{"compound": "In3Al2Sb3As2", "space_group": "R3m", "method": "DFT (PBEsol)", "formation energy [eV per atom]": -0.1}
{"compound": "Cu2HgSiS4", "space_group": "I-42m", "method": "MS2", "remark": "doubtful: it includes the strain energy of another functional's geometry", "formation energy [eV per atom]": -0.4}
{"compound": "Zn₂CdTe₃", "space_group": "Cmc2₁, #36", "method": "DFT (PBEsol)", "bulk modulus [GPa]": 47}
{"compound": "CsRb3AuI2Cl", "space_group": "Pm", "method": "SevenNet-l3i5+D3(BJ) (machine-learned potential)", "formation energy [eV per atom]": -1.4}